HfMoN [Pmn21, orthorhombic], in the unit cell of HfTiN by PBEsol -> mean distance to the nearest neighbour 2.124 Å, mean distance from the Mo site to its 3 nearest neighbours 2.129 Å
In2TlGaTe4 [I222, orthorhombic], (100) in-plane biaxial strain of -3.6%, no out-of-plane cell relaxation by PBEsol -> mean distance to the nearest neighbour 2.849 Å, shortest distance from In to its first shell of neighbours 2.799 Å, longest distance from In to its first shell of neighbours 3.454 Å
tungstia [Cmcm, orthorhombic], uniaxial strain ∥ [001]: +3.6%, transverse dimensions constant by r2SCAN -> mean distance to the nearest neighbour 1.833 Å, shortest distance from W to its first shell of neighbours 1.793 Å, longest distance from W to its first shell of neighbours 2.094 Å
AuHg3O2 [Pmma, orthorhombic], in the unit cell of TlHg3O2 by PBE+D3(BJ) -> mean distance to the nearest neighbour 2.196 Å, mean distance from the Au site to its 2 nearest neighbours 1.997 Å
PbGeSi [Imma], on the lattice of SnGeSi by PBEsol -> mean distance to the nearest neighbour 2.467 Å, mean distance from the Pb site to its 4 nearest neighbours 2.729 Å
W4Se7Te [Cm, monoclinic], uniaxial strain ∥ [010]: +1.6%, transverse dimensions constant by PBE+D3(BJ) -> mean distance to the nearest neighbour 2.551 Å, shortest distance from W to its first shell of neighbours 2.530 Å, longest distance from W to its first shell of neighbours 2.716 Å
Hg3SiO5 [P4/nmm, tetragonal], in the unit cell of Cd3SiO5 by PBE -> mean distance to the nearest neighbour 1.914 Å, mean distance from the Hg site to its first shell of neighbours 2.378 Å
Ir2Au2Ga3Al3 [Pm], +1.6% uniaxial strain along [001], other dimensions held by LDA -> mean distance to the nearest neighbour 2.518 Å, shortest distance from Au to its first shell of neighbours 2.475 Å, longest distance from Au to its first shell of neighbours 3.175 Å
SnSiGe2 [I-42d, tetragonal], (001) in-plane biaxial strain of +3%, no out-of-plane cell relaxation by PBEsol -> mean distance to the nearest neighbour 2.513 Å, shortest distance from Sn to its first shell of neighbours 2.687 Å, longest distance from Sn to its first shell of neighbours 2.687 Å
Ru3Ni [Immm, orthorhombic], in the unit cell of Ru3Al by PBEsol -> mean distance to the nearest neighbour 2.469 Å, mean distance from the Ni site to its 14 nearest neighbours 2.755 Å
TiSnS3Se, sheet, +3% biaxial strain in its plane by LDA -> mean distance to the nearest neighbour 2.473 Å, height between the outermost atoms 2.926 Å, shortest distance from S to its first shell of neighbours 2.384 Å, longest distance from S to its first shell of neighbours 2.725 Å
Hf2Se3Te, two-dimensional crystal, +0.8% equibiaxial in-plane strain by PBEsol -> mean distance to the nearest neighbour 2.687 Å, height between the outermost atoms 3.383 Å, shortest distance from Se to its first shell of neighbours 2.640 Å, longest distance from Se to its first shell of neighbours 2.668 Å
cobalt metal [Fm-3m, cubic], (001) in-plane biaxial strain of +2.4%, no out-of-plane cell relaxation by PBE -> mean distance to the nearest neighbour 2.525 Å, shortest distance from Co to its first shell of neighbours 2.525 Å, longest distance from Co to its first shell of neighbours 2.555 Å
Zr2AgC [P63/mmc, hexagonal], in the unit cell of Zr2InC by r2SCAN -> mean distance to the nearest neighbour 2.530 Å, mean distance from the Ag site to its 12 nearest neighbours 3.259 Å
PtCu [R-3m, rhombohedral], in the unit cell of PtAg by PBEsol -> mean distance to the nearest neighbour 2.779 Å, mean distance from the Cu site to its 12 nearest neighbours 2.806 Å
InGaO3 [R32, rhombohedral], [0001]–[1-100] shear strain: +3% by PBE -> mean distance to the nearest neighbour 2.041 Å, shortest distance from Ga to its first shell of neighbours 1.987 Å, longest distance from Ga to its first shell of neighbours 2.137 Å